According to r2SCAN+rVV10, WSi2(110) (I4/mmm)/MoTe2(0001) (P6_3/mmc), lattice match 2 has a shortest nearest-neighbor distance across the interface of 2.80 Å and an interface dipole (ID) of 0.121 eV.

At the r2SCAN+rVV10 level, Gd2BiO2(001) (I4/mmm)/CuInS2(110) (I-42d) shows a shortest nearest-neighbor distance across the interface of 2.70 Å and an interface dipole (ID) of -0.237 eV.

According to r2SCAN+rVV10, Nb(110) (Im-3m)/CuBS2(101) (I-42d) has a shortest nearest-neighbor distance across the interface of 2.39 Å and an interface dipole (ID) of 0.524 eV.

At the r2SCAN+rVV10 level, Pnma NiGe(011) on P-3m1 BaMg2Sb2(0001) shows a shortest nearest-neighbor distance across the interface of 2.54 Å and an interface dipole (ID) of 1.33 eV.

According to r2SCAN+rVV10, YZn(111) (Pm-3m)/SrS2(001) (I4/mcm) has a shortest nearest-neighbor distance across the interface of 2.42 Å and an interface dipole (ID) of -1.32 eV.

According to r2SCAN+rVV10, Bi2Te2S(0001) (R-3m)/Si(111) (Fd-3m), lattice match 3 has a shortest nearest-neighbor distance across the interface of 2.60 Å.

At the r2SCAN+rVV10 level, P42/nmc Nb4O5(100) on F-43m CdS(110) shows a shortest nearest-neighbor distance across the interface of 2.43 Å and an interface dipole (ID) of -0.386 eV.

According to r2SCAN+rVV10, Mo(110) (Im-3m)/Ag2BaSnSe4(100) (I222) has a shortest nearest-neighbor distance across the interface of 2.55 Å and an interface dipole (ID) of -0.344 eV.

At the r2SCAN+rVV10 level, MgPd(110) (Pm-3m)/Gd2Sn2O7(110) (Fd-3m) shows a shortest nearest-neighbor distance across the interface of 1.97 Å and an interface dipole (ID) of 0.807 eV.

According to r2SCAN+rVV10, TaC(100) (Fm-3m)/CuBr(110) (F-43m) has a shortest nearest-neighbor distance across the interface of 1.91 Å and an interface dipole (ID) of -0.805 eV.

According to r2SCAN+rVV10, TmAu(100) (Pm-3m)/YSF(10-10) (P6_3/mmc) has a shortest nearest-neighbor distance across the interface of 2.21 Å and an interface dipole (ID) of 0.211 eV.

According to r2SCAN+rVV10, ZrGe2(010) (Cmcm)/HfS2(0001) (P-3m1) has a shortest nearest-neighbor distance across the interface of 2.58 Å and an interface dipole (ID) of -1.42 eV.

At the r2SCAN+rVV10 level, YP(100) (Fm-3m)/BeSe(100) (F-43m), lattice match 2 shows a shortest nearest-neighbor distance across the interface of 2.07 Å and an interface dipole (ID) of -1.26 eV.

According to r2SCAN+rVV10, TaAs2(100) (C2/m)/Ta2O5(110) (C2/c), lattice match 2 has a shortest nearest-neighbor distance across the interface of 2.00 Å and an interface dipole (ID) of 0.373 eV.

At the r2SCAN+rVV10 level, WC(10-10) (P-6m2)/GeSe(100) (Pnma), lattice match 2 shows a shortest nearest-neighbor distance across the interface of 1.94 Å and an interface dipole (ID) of 0.769 eV.

According to r2SCAN+rVV10, P-3m1 NiTe2(0001) on C2/m BiS2(10-1) has a shortest nearest-neighbor distance across the interface of 2.59 Å.

At the r2SCAN+rVV10 level, IrO2(110) (P4_2/mnm)/CaPtO3(011) (Cmcm) shows a shortest nearest-neighbor distance across the interface of 2.04 Å and an interface dipole (ID) of -0.230 eV.

According to r2SCAN+rVV10, Cr2AlC(0001) (P6_3/mmc)/CaIn2P2(0001) (P6_3/mmc) has a shortest nearest-neighbor distance across the interface of 2.56 Å and an interface dipole (ID) of 0.212 eV.

According to r2SCAN+rVV10, Sn(110) (I4_1/amd)/Rb2P3(111) (Fmmm) has a shortest nearest-neighbor distance across the interface of 2.91 Å and an interface dipole (ID) of 2.07 eV.

At the r2SCAN+rVV10 level, Pnma SrY2O4(001) on P41212 SiO2(100) shows a shortest nearest-neighbor distance across the interface of 1.59 Å.

At the r2SCAN+rVV10 level, Pb(100) (Fm-3m)/ZnS(100) (F-43m) shows a shortest nearest-neighbor distance across the interface of 2.81 Å and an interface dipole (ID) of -0.859 eV.

According to r2SCAN+rVV10, Ga(001) (Cmce)/SiGe(110) (F-43m) has a shortest nearest-neighbor distance across the interface of 2.37 Å and an interface dipole (ID) of -0.805 eV.

At the r2SCAN+rVV10 level, PrCd(100) (Pm-3m)/Pb2ZrTiO6(100) (I4mm) [perovskite (110)] shows a shortest nearest-neighbor distance across the interface of 2.31 Å and an interface dipole (ID) of -1.03 eV.

According to r2SCAN+rVV10, YPt3(100) (Pm-3m)/SrZrO3(010) (Pnma) has a shortest nearest-neighbor distance across the interface of 2.35 Å and an interface dipole (ID) of 1.05 eV.